Computed values

MACE-MPA-0 (machine-learned potential) run on Cd2Hg5Te7 (R3m, no. 160) finished: bulk modulus = 36 GPa
GGA-PBEsol run on Sn2GeSiO8 (C2/m) finished: formation energy = -1.95 eV/atom
PET-OMat-S (machine-learned potential) run on MgMoO4 (magnesium molybdate) (I41/amd, no. 141) (remark: without LO-TO splitting) finished: highest zone-center phonon = 881 cm-1
TM run on CdPtSn2O6 (Cmmm, no. 65), +1.5% uniaxial strain parallel to [001] finished: density of states within about 0.2 eV of the Fermi level = 0.076 states/eV per atom, energy relative to the unstrained cell = 1.679 meV/atom, uniaxial stress, positive in tension = 3.132 GPa
HSE run on YRhSi (P4/nmm, no. 129) finished: volume = 18.8 Å³/atom
HSE run on BaPt3B2 (P6/mmm, no. 191) finished: density of states within about 0.2 eV of the Fermi level = 0.304 states/eV per atom
GGA-PBEsol run on Cs2AuH5 (I4mm, no. 107) finished: volume = 22.2 Å³/atom
HSE run on Ba2Bi (I4/mmm, no. 139) finished: density of states within about 0.2 eV of the Fermi level = 0.380 states/eV per atom
mBEEF run on TaW3 (Immm, no. 71) finished: volume = 15.8 Å³/atom
SevenNet-0 (machine-learned potential) run on Cu5Ge (R32, no. 155) finished: volume = 12.4 Å³/atom
r²SCAN run on GeSi3 (C2/m, no. 12), lattice fixed to that of SnSi3 finished: mean distance to the nearest neighbour = 2.458 Å, mean distance from the Ge site to its 4 nearest neighbours = 2.505 Å
LDA run on Zr2PdPt3Al2 (P3m1, no. 156) finished: density of states within about 0.2 eV of the Fermi level = 0.590 states/eV per atom
r²SCAN run on Fr2NbOF5 (I4mm, no. 107), -4.5% [100] uniaxial strain, lateral dimensions fixed finished: mean distance to the nearest neighbour = 2.191 Å, shortest distance from F to its first shell of neighbours = 1.953 Å, longest distance from F to its first shell of neighbours = 2.088 Å
GGA-PBEsol run on BaSr3Zn2As2Sb2 (Pm, no. 6) finished: volume = 30.8 Å³/atom
PET-OMat-S (machine-learned potential) run on Ta3W6NbNi2 (Immm, no. 71), lattice fixed to that of Ta3W6NbMo2 finished: lowest optical phonon at the zone centre (negative if imaginary) = 87.94 cm⁻¹
GGA-PBEsol run on HfWO4 (Cmmm, no. 65) finished: formation energy = -2.53 eV/atom